DFT results

[DFT-HSE06] B₃Br₂ClO₉Sn₆ (R3, #146): volume = 19 Å³ per atom
[DFT-PBEsol] Pb₂S₃Sn (Imm2, #44): volume = 25 Å³ per atom